First-principles data

compound, space group, system, theory, remark, result
ReZr8, "C2/m, no. 12", (311) surface, r2SCAN, -, E_vac − E_F 3.95 eV
CuErO2, "P6_3/mmc, no. 194", -, HSE06, 4f levels left out, theoretical band gap 3.99 eV
ScVB2O6, "R-3, no. 148", -, "r²SCAN, at 300 K with vibrations", -, phonon-corrected volume V at room temperature from the r2SCAN meta-GGA 9.59 Å³/atom
InLiP, "P-3m1, no. 164", -, HSE06, -, theoretical E_g (direct) 1.27 eV; theoretical energy gap including spin-orbit interaction 0.99 eV; mass density 4.05 g/cm^3; energy relative to competing phases 10 meV atom⁻¹
In15AlO24, Aea2, -, r2SCAN, -, average volume per atom 13.0 Å³/atom
In4S5, "R-3m, no. 166", -, "r²SCAN+rVV10, from the optical spectrum", -, plasma frequency of the Drude term 3.74 eV
magnesium hydride, "Cmce, no. 64", -, HSE06+D3, -, "frequency of the highest optical mode at Γ calculated with the HSE06 hybrid functional, neglecting LO–TO splitting 1149 1/cm"
Ti3Nb2CN4, R-3m, -, isotropic Eliashberg theory in r²SCAN, -, superconducting transition temperature from isotropic Eliashberg theory 19.3 K
AlRhFeTi, "P4/nmm, no. 129", -, r2SCAN, -, rigidity modulus 137 GPa; elastic modulus (E) 339 GPa
ZnSi2C2, R-3m, -, r2SCAN, -, incompressibility 163 GPa
HfW2O8, C2/c, -, HSE06, -, theoretical band gap 4.71 eV
Li2Na4GeSbS2, "I4/mmm, no. 139", -, r2SCAN, -, minimum plasma energy over polarizations 0.19 eV; median-to-maximum ratio of the plasma frequencies along the three principal axes 1; fraction of incident solar radiation absorbed by a flat surface 46 %; light transmittance τ_v of a layer of thickness 10 nm under daylight illumination 79 %; Q_LSP (−ε′/ε″) at 633 nm 1.24; reflectivity at 633 nm 58 %
Y3NiRh2, Cmcm, -, "phonons alone in r²SCAN, at 300 K", -, conduction-electron mean free path at room temperature calculated with r2SCAN plus any correction for spin-orbit interaction 7.4 nm; phonon-limited electrical resistivity at room temperature 28.85 μΩ cm
WVTi2C4, "P2/m, no. 10", -, r2SCAN, -, average volume per atom 9.8 Å³/atom
Tb2OBr3, "C2/m, no. 12", (20-1) surface, r²SCAN+rVV10, -, surface formation energy 0.13 J m-2
Zn4Pd3, "Immm, no. 71", -, r2SCAN, -, rigidity modulus 48 GPa; elastic modulus (E) 131 GPa
Ag2ZnGeTe4, Pc, temperature: 300, Boltzmann equation in r²SCAN+rVV10, -, "r2SCAN BTE lattice thermal conductivity at room temperature, averaged over x, y and z 0.90 W/mK; minimum principal component of κ_ph(300 K) from the BTE at the r²SCAN level 0.85 W/mK; κ_L anisotropy (max/min) at room temperature from the r²SCAN phonon BTE 1.14; r2SCAN Boltzmann-equation mean phonon linewidth relative to frequency at room temperature 4.22 %; relative coherence contribution to the lattice thermal conductivity at room temperature (BTE, r2SCAN) 11.64 %"
Nb2Fe2Pb3BaO12, "P4_2nm, no. 102", -, r2SCAN, -, incompressibility 89 GPa
Bi4Y2O8Te, "P4/mmm, no. 123", -, r2SCAN, -, average volume per atom 19.4 Å³/atom
V2CrAlO8, "C2/m, no. 12", -, r²SCAN+U, -, E_f -2.56 eV/atom
Co5V3TiScLi3Ge5, "Imm2, no. 44", -, r²SCAN+rVV10, -, mass density 6.29 g/cm^3; energy relative to competing phases 137 meV atom⁻¹; E_coh per atom 4.44 eV/atom; DOS at the Fermi level 0.10 per eV per atom
ZnMgLi2As2, "P-4m2, no. 115", -, DD-RSH-CAM with spin-orbit coupling, -, theoretical DD-RSH-CAM minimum direct gap minus fundamental gap 0.00 eV
Cu3PSe3S, Cm, -, HSE06, -, "κ_L along a at room temperature (HSE06, BTE) 1.84 W/mK; lattice thermal conductivity along the b axis at room temperature from the Boltzmann transport equation with HSE06 2.26 W/mK; c-axis lattice thermal conductivity at room temperature from the Boltzmann transport equation with HSE06 2.21 W/mK; κ-weighted median phonon MFP (HSE06, BTE, 300 K) 90.4 nm; isotopically pure mean κ_L at room temperature (HSE06, BTE) 2.14 W/mK; proportion of heat-carrying phonon scattering due to 4-phonon interactions at room temperature (Peierls-Boltzmann equation, HSE06 hybrid functional) 13.0 %"
MgSrBaP2, "Cmc2_1, no. 36", (150) surface, r²SCAN+rVV10, -, surface formation energy 0.82 J m-2